DFT results

GeSb2Se2Te2 (R-3m), (11-20) surface, 8.5 Å film
functional: r²SCAN+SOC
remark: doubtful: it includes the strain energy of another functional's geometry
surface energy: 0.2 J/m²

(001)-oriented monoclinic KMnS₂ surface (C2/c, no. 15), 12.2 Å film
functional: RPBE+U
remark: doubtful: it includes the strain energy of another functional's geometry
surface energy: 0.1 J/m²

(100)-oriented orthorhombic FeTeS surface (Pmn2₁, no. 31), 9.0 Å film
functional: GGA-PBE
remark: doubtful: it includes the strain energy of another functional's geometry
surface energy: 0.9 J/m²

(110)-oriented tetragonal V₂MnCo surface (P4/mmm, no. 123), 6.1 Å film
functional: r²SCAN
remark: doubtful: it includes the strain energy of another functional's geometry
surface energy: 2.8 J/m²

(0001)-oriented alpha-quartz GeO₂ surface (P3₂21, no. 154), 11.3 Å film
functional: GGA-PBE
remark: doubtful: it includes the strain energy of another functional's geometry
surface energy: 1.1 J/m²

(010)-oriented orthorhombic CoFe surface (Cmme, no. 67), 8.1 Å film
functional: revPBE
remark: doubtful: it includes the strain energy of another functional's geometry
surface energy: 2.4 J/m²

(11-20)-oriented hexagonal NbP surface (P-6m2, no. 187), 8.2 Å film
functional: DFT-LDA
remark: doubtful: it includes the strain energy of another functional's geometry
surface energy: 2.7 J/m²

(11-20)-oriented rhombohedral Si₂CGe surface (R3m, no. 160), 8.8 Å film
functional: r²SCAN
remark: doubtful: it includes the strain energy of another functional's geometry
surface energy: 1.2 J/m²

(110)-oriented tetragonal TiCo₂Al surface (P4/mmm, no. 123), 4.1 Å film
functional: DFT-LDA
remark: doubtful: it includes the strain energy of another functional's geometry
surface energy: 2.2 J/m²

(11-20)-oriented rhombohedral Ti₄C₃N surface (R-3m, no. 166), 7.6 Å film
functional: GGA-PBEsol
surface energy: 3.7 J/m²

(010)-oriented monoclinic ZrO₂ surface, 7.8 Å film
functional: rigid-ion Morse (force field)
surface energy: 3.8 J/m²
lab value: ZrO2 (monoclinic, P21/c): mean surface energy 3.4 J/m² (surface enthalpy, anhydrous surface, averaged over facets, calorimetry on nanoparticles)

(100)-oriented orthorhombic BaSi surface (Cmcm, no. 63), 7.4 Å film
functional: optB88-vdW
remark: doubtful: it includes the strain energy of another functional's geometry
surface energy: 1.1 J/m²

(10-10)-oriented trigonal CoNi₂Si₆ surface (P-3m1, no. 164), 6.5 Å film
functional: DFT-LDA
remark: doubtful: it includes the strain energy of another functional's geometry
surface energy: 2.0 J/m²

(001)-oriented cubic MoOSe surface (P2₁3, no. 198), 11.1 Å film
functional: r²SCAN
remark: doubtful: the cells may differ in a second way, such as a distortion that only some of them made, so their differences needn't come from the stated change
surface energy: 0.1 J/m²

(001)-oriented monoclinic Ni₃In₂Sb₂ surface (C2/m, no. 12), 10.3 Å film
functional: r²SCAN
remark: doubtful: it includes the strain energy of another functional's geometry
surface energy: 1.0 J/m²

(100)-oriented epsilon-Cu₃Sn surface (Pmmn, no. 59), 8.5 Å film
functional: r²SCAN
surface energy: 1.0 J/m²